With r2SCAN-D4//ωB97X-D3(BJ), we obtain for GeClF3 + HF → GeF4 + HCl (gas-phase protonolysis) an enthalpy change of the reaction at 298 K of 5.0 kJ mol⁻¹.
Calculations on interstitial Zn in amorphous Y2O3 (+2 charge state, average over supercells) with DFT (r2SCAN) (remark: a learned potential made the glass) yield a QTAIM charge of Zn at the start of migration of 1.23 e, a total spin moment at the initial state (IS) of the hop of 0.0 μ_B, a closest-atom distance from Zn at the starting site for migration of 1.88 angstrom and a strain energy of the glass in the initial state of migration of 1.06 eV.
Calculations on Mn on Hf's site in HfZrO4 (Pc) (polar orthorhombic phase, Hf and Zr in alternate (001) planes, charge +1, spin 2, about C1 symmetry, nucleus: O with 1 Mn at 1.90 Å, 1 Hf at 2.10 Å and 1 Zr at 2.26 Å, 1.9 Å from the atom with the most spin) with DD-PBE0 on HSE06 geometries (remark: a state with opposed spins is lower; the ground state is unsure) yield an a_iso(¹⁷O) of -5.93 MHz, a uniaxial hyperfine constant b of the oxygen-17 nucleus (A∥ = a + 2b) of -9.00 MHz, a ¹⁷O NQCC of -3.52 MHz and an integrated spin magnetization in the atom's Voronoi volume of 0.177 electrons.
With DFT (r2SCAN), we obtain for B bound to the N vacancy in NTi2 (P4_2/mnm) (B uptake from B2H6 with H2 evolution, at a site bordered by 6 Ti, counting the cost of creating the vacancy by moving one N to its elemental phase) (remark: not checked against measurements) a solution energy E_sol excluding zero-point energy of 3.26 eV and an E_sol (with ZPE) of 2.93 eV.
Calculations on an O atom (bonded to 4 Zn; 2.64 Å from the defect) at an O vacancy with one H 3.5 Å away (charge -1; as H on metal; the missing O was bonded to 1 In and 3 Zn; the metals nearest to the vacant site are In at 1.6 Å, Zn at 1.9 Å, Zn at 2.6 Å, Zn at 2.6 Å and Zn at 3.0 Å) in amorphous oxide of In and Zn in the atomic ratio 1:5 with DFT (r2SCAN) (remark: such values missed their lab check; a learned potential made the glass; metals trap two of the electrons, and in HSE06 such forms are almost never as stable as charge +1; includes a lasting rearrangement of the glass) yield a NQCC C_Q for ¹⁷O of 2.13 MHz and a quadrupolar asymmetry parameter η_Q of 0.77.
With DFT (r2SCAN), we obtain for the 13 O atoms (those within 4 Å of the defect) at an O vacancy (charge +2; the missing O was bonded to 3 Ga; nearest metals Ga at 1.9 Å, Ga at 2.1 Å, Ga at 2.4 Å, Ga at 3.5 Å and Ga at 3.5 Å) in amorphous Ga2O3 (a-Ga2O3) (remark: not checked against measurements; a learned potential made the glass; without the cell's charged background, about 0.2 eV higher per unit of positive charge) an average initial-state O 1s core-level binding energy shift relative to the same atoms in the defect-free structure of 0.38 eV.
Calculations on C2H2* dissociation to 2 CH* on the Al termination of Ni2Al3(10-11) with rev-vdW-DF2 (remark: this method missed its lab check) yield a forward activation barrier from the adsorbed reactant of 1.91 eV and an E_TS relative to the gas-phase reactant of -0.99 eV.
With HSE06 on r2SCAN geometries, we obtain for an O atom (bonded to 4 In at 2.10 to 2.45 Å) in amorphous In2O3 (a-In2O3) (pristine structure from quench run 5) (remark: such values missed their lab check; a learned potential made the glass) a NQCC C_Q for ¹⁷O of -3.75 MHz.
With rev-vdW-DF2, we obtain for COOH adsorbate on Rh(111) with a preadsorbed Me-amd density of 2.5 nm⁻² (1.57 nm² cell, Me-amd: N,N'-dimethylacetamidinate) (remark: this method missed its lab check on clean surfaces; the clean surface's cell may differ in width) a ΔE_ads relative to the clean surface (positive = weaker adsorption) of -0.28 eV.
With DFT (PBEsol), we obtain for Re segregated at the Σ9 (114)[1-10] symmetric tilt grain boundary in bcc W (one solute per 0.85 nm² of boundary area) (remark: only its sign in r2SCAN was checked against measurements) a free-surface minus interface segregation energy per solute atom (Rice-Wang, negative = embrittling), with the most stable site on either fracture surface of 0.33 eV.
With RPBE//r2SCAN+rVV10, we obtain for the reaction N-SiH2Cl* + NH3 + NH3 → N-SiH2(NH2)* + NH3·HCl (co-reactant's ligand exchange; following N-H* + SiH2Cl2 → N-SiH2Cl* + HCl; the grafted Si is bonded to one NH of the surface) on β-Si3N4(0001) with 6.0 NH2 and 6.0 NH per nm² (1.50 nm² cell) (remark: r2SCAN+rVV10 missed its lab check on barriers) an E_act, greatest rise from an energy minimum to a first-order saddle point of 0.55 eV, an E_TS relative to separated reactants of 0.65 eV and a reverse activation energy, taken as the largest rise from a minimum to a saddle point of 0.40 eV.
Calculations on a Zn atom (bonded to 5 O; 2.90 Å from the defect) at interstitial H (charge +1; as a hydroxyl; nearest metals Zn at 2.6 Å, In at 2.6 Å, In at 2.7 Å, Zn at 2.9 Å and Ga at 3.2 Å) in InGaZnO4 (amorphous, quench rate = 270 K/ps) with HSE06 on r2SCAN geometries (remark: such values missed their lab check; a learned potential made the glass; includes a lasting rearrangement of the glass) yield a zinc-67 quadrupolar coupling C_Q of 11.7 MHz.
With DFT (r2SCAN), we obtain for an O atom (bonded to 3 Ga at 1.78 to 2.03 Å) in amorphous oxide of In and Ga in the atomic ratio 1:2 (pristine structure from quench run 8) (remark: such values missed their lab check; a learned potential made the glass) a NQCC C_Q for ¹⁷O of 5.27 MHz and a quadrupolar asymmetry parameter η_Q of 0.84.
With r2SCAN+rVV10//rev-vdW-DF2, we obtain for NH2NH/Pt(111) (remark: the same calculation in rev-vdW-DF2 missed its lab check) a formation energy with NH3(g) and H2(g) as reference states of 0.65 eV.
Calculations on a Sr substitutional on Hf in baddeleyite-type HfO2 (charge -1, spin 1/2, about C1 symmetry, nucleus: Hf with 7 O at 2.04 to 2.23 Å, 6.77 Å from the atom with the most spin) with hybrid DFT (HSE06) (remark: this charge is never the stable one) yield an integrated spin magnetization in the atom's Voronoi volume of 0.000 electrons.
With r2SCAN + T-matrix and Boltzmann transport, we obtain for interstitial Si in BN (F-43m) (1×10²⁰ cm⁻³ of defects in the +2 charge state, neglecting phonon-carrier scattering) (remark: this method missed its lab check on dopants that give free carriers; the defect's scattering is probably a little low) an average inverse relaxation time for phonon-defect scattering at 3 THz (force-constant change ΔK only) of 15 ns⁻¹, an average inverse relaxation time for phonon-defect scattering at 4 THz (force-constant change ΔK only) of 260 ns⁻¹, an average inverse relaxation time for phonon-defect scattering at 6 THz (force-constant change ΔK only) of 180 ns⁻¹, an average inverse relaxation time for phonon-defect scattering at 8 THz (force-constant change ΔK only) of 250 ns⁻¹, an average inverse relaxation time for phonon-defect scattering at 12 THz (force-constant change ΔK only) of 130 ns⁻¹ and an average inverse relaxation time for phonon-defect scattering at 16 THz (force-constant change ΔK only) of 170 ns⁻¹.
Calculations on the 7-cation-layer free-standing (0001) slab of hexagonal wurtzite AlN (P63mc) (2×2 supercell, 3 × (OH⁻ on the +P face, H⁺ on the −P face), 1 Lu_Al per 33 Å² cell in the outermost −P cation layer) with one-shot HSE06 on r2SCAN+rVV10 orbitals and geometries (remark: not checked against measurements) yield a solution energy (taking up rock-salt LuN and giving off wurtzite AlN) of 2.179 eV per Lu.
With r2SCAN on r2SCAN+rVV10 geometries, we obtain for an S atom (bonded to H and C, and to Ge of the surface) of intact adsorbed BuSH on bare Ge(100), with buckled dimers (p(2×2)) (coverage 0.78 per nm²) (remark: less sure, as electrons probably drifted into a level that the hole pulls down) a Bader charge on S in the core-hole state, including the charge of the hole of -0.10 e and a change in adsorbate Bader electron population from the ground state to the core-hole state (overestimates electron transfer) of 0.41.
With transition-state theory on RPBE, we obtain for a single Ta adatom at a square-microfacet (A-type) step on the Ni(111) surface (remark: the same calculation in r2SCAN+rVV10 missed its lab check on barriers; the adatom is metastable, as it's lower once it enters or rearranges the surface) a hopping rate per path along the step edge, at its foot, at 25 °C of 130000 s⁻¹, a hopping rate per path along the step edge, at its foot, at 100 °C of 3.7e+06 s⁻¹, a hopping rate per path along the step edge, at its foot, at 250 °C of 1.7e+08 s⁻¹ and a hopping rate per path along the step edge, at its foot, at 400 °C of 1.5e+09 s⁻¹.
With LAK on r2SCAN geometries, we obtain for a Zn atom (bonded to 4 O; 3.40 Å from the defect) at an O vacancy holding one H (charge +1; as H on metal; the missing O was bonded to 2 Ga and 2 Zn; nearest metals Ga at 1.8 Å, Ga at 1.9 Å, Zn at 2.5 Å, Zn at 2.7 Å and Zn at 3.3 Å) in amorphous In-Ga-Zn-O (In:Ga:Zn = 1:1:4) (remark: such values missed their lab check; a learned potential made the glass; includes a lasting rearrangement of the glass) a zinc-67 quadrupolar coupling C_Q of 14.0 MHz.
With transition-state theory on r2SCAN+rVV10, we obtain for the reaction SH* → S* + H* (decomposition of an adsorbed fragment; the group's H moves to a surface As atom that is three or more bonds from its site, and its S atom bonds to a surface Ga atom that is two bonds from its site) at a threefold atom at the trench's edge and the dimer atom that it bears (Ga-SH and As-H) on β2(2×4) reconstruction of otherwise bare GaAs(001) (lateral cell area of 2.55 nm²) (remark: this method missed its lab check on barriers) a log10 of the rate constant in s⁻¹ at 400 °C of 5.3, a log10 of the rate constant in s⁻¹ at 550 °C of 6.4 and a log10 of the rate constant in s⁻¹ at 700 °C of 7.2.
With LAK on r2SCAN geometries, we obtain for an O atom (bonded to 2 Ga and 1 Zn; 3.51 Å from the defect) at interstitial H (charge +1; as a hydroxyl; nearest metals Ga at 2.4 Å, Zn at 2.6 Å, Ga at 2.7 Å, Ga at 3.3 Å and In at 3.4 Å) in amorphous In-Ga-Zn-O (In:Ga:Zn = 1:2:1) (remark: such values missed their lab check; a learned potential made the glass) a NQCC C_Q for ¹⁷O of 4.30 MHz.
Calculations on C substituting for O, with H added, near the a-SiO2/a-InGaZnO4 interface (a-InGaZnO4 side of interface 2, d = 6.7 Å) with hybrid DFT (HSE06) (remark: one site in one model; the passivant doesn't stay bonded at the defect) yield a M_tot (spin) for charge state +5 of 0.00 μ_B.
Calculations on near-interface H interstitial in GeO2/Ge(110) (on the a-GeO2 side, 0.9 Å from interface 2, bonds to O: 1 at charge +1, 1 at charge -1) with hybrid DFT (HSE06) (remark: one site in one model) yield a M_tot (spin) for charge state +1 of 0.00 μ_B, a nearest-neighbor distance of the H atom, to O, charge state +1 of 0.998 angstrom and a Q(H) from IAO analysis, charge state +1 of 0.39 e.
Calculations on interstitial C adjacent to a vacancy on the Al sublattice in Al3V (I4/mmm) (V_Al on the 2b site, D0₂₂ type) with r2SCAN + defect scattering theory (remark: not checked against measurements; only the initial slope, as a whole at.% may add far less) yield a Δρ_0,avg/c in the dilute limit of 91.7 μΩ cm per at.%, a Δρ_0,a/c in the dilute limit of 98.6 μΩ cm per at.% and a residual resistivity increase per at.% of defects along [001], dilute limit of 78.0 μΩ cm per at.%.
With harmonic transition-state theory on r2SCAN+rVV10//rev-vdW-DF2, we obtain for the surface reaction SiH4* + F* ⟶ SiH3* + HF* over Si-terminated TaSi2(10-12) with 15.7 nm⁻² of preadsorbed F (lateral cell area: 1.53 nm²) (remark: the same calculation in rev-vdW-DF2 missed its lab check on clean surfaces' barriers; the surface itself rearranges; the layer rearranges into a lower form than its reference; an adsorbed state may be short-lived; it may split as it lands; the layer rearranges into a higher form than its reference, and a lower one may exist; the layer has a lower arrangement that the search missed; the search may have missed a lower arrangement of the layer; may include a further rebuilding of the surface; a lower path, on which other bonds change too, may exist) a log10 of the forward rate coefficient in s⁻¹ per surface site at 200 °C, for unit coverages of the reactants of -23.5, a log10 of the forward rate coefficient in s⁻¹ per surface site at 300 °C, for unit coverages of the reactants of -17.4 and a log10 of the forward rate coefficient in s⁻¹ per surface site at 400 °C, for unit coverages of the reactants of -13.2.
Calculations on an N atom (in a molecule with no bond to the surface; bonded to 2 C and Si; accepting an H bond from O) of intact adsorbed SiH3(NiPr2) on amorphous Al2O3 with 7.2 OH per nm² (coverage 0.90 per nm²) with r2SCAN on r2SCAN+rVV10 geometries (remark: one small patch, and a learned potential made the glass; the surface is metastable, as it has a lower form) yield a ground-state partial charge on N from Bader analysis of -1.51 e, a Bader charge on N in the core-hole state, including the charge of the hole of -1.33 e and a change in adsorbate Bader electron population from the ground state to the core-hole state (overestimates electron transfer) of 0.11.
With ωB97X-D3(BJ), we obtain for the first-order saddle point on the gas-phase protolysis pathway from SiBr4 + (CH3)3CNH2 to SiBr3NHC(CH3)3 + HBr (on the singlet surface) an interatomic distance R(Si-Br) of the cleaving bond of 3.10 angstrom, an order of the breaking silicon-bromine bond from Mayer analysis of 0.30, an interatomic distance R(H-N) of the cleaving bond of 1.07 angstrom, an order of the breaking hydrogen-nitrogen bond from Mayer analysis of 0.76, a Si-N distance (forming bond) of 1.84 angstrom and a Mayer bond order between the bond-forming Si and N atoms of 0.92.
Calculations on cyclo[CCHCH2CH2CHCHCHCH] on Al/Cu-terminated (101)-oriented theta-CuAl2 with optB88-vdW//rev-vdW-DF2 (remark: the same calculation in rev-vdW-DF2 missed its lab check) yield a formation energy with CH4(g) and H2(g) as reference states of 8.33 eV.
Calculations on acetylacetone (enol) adsorbed on bare anatase TiO2(001) (coverage 0.78 per nm², reacted: split into C5H7O2 (on O and Ti) and H (on O), 1 O-H bond opened) with r2SCAN+rVV10 (remark: the real surface's reconstruction is left out; the surface is metastable, as it has a lower form; other products may be lower) yield a ΔE_ads, reactive, from the gas phase (exothermic < 0) of -3.17 eV.
Calculations on the band of the skeletal bend at N bonded to two C and Hf (mixed with the rock of CH3 bonded to C; the highest in wavenumber of 3 such; one mode per cell) at the reacting site after the step O-H* + Hf(NEt2)4 → O-Hf(NEt2)3* + HNEt2 on α-cristobalite SiO2(101) with a single-silanol density of 4.9 nm⁻² (A_cell = 1.6 nm²) with DFT (PBEsol) (remark: not checked against measurements; the product may have lower forms) yield an infrared band strength per cell for out-of-plane polarisation of 2.8 km/mol.
Calculations on the reaction Zr-O + HBr → Zr-Br + H-O of one molecule with one Zr-O bond in non-crystalline Zr2Al2O7 (at one typical 2.19 Å bond of the attacked ZrO7 unit, leaving-group O attached to 1 Al and 3 Zr, its other bonds at 101°, 105° and 114° to this one) with rev-vdW-DF2 on r2SCAN+rVV10 geometries (remark: barely checked against measurements; a learned potential made the glass; other bonds change too; probably about 0.2 eV too low, to judge by coupled cluster on molecules; the search is unsure in glasses with a metal; the highest of 2 saddles; the attacked bond doesn't fully break) yield a reaction barrier measured from the free molecule and the empty glass of 4.36 eV and a ΔE‡ relative to the molecule's lowest minimum beside the bond of 0.23 eV.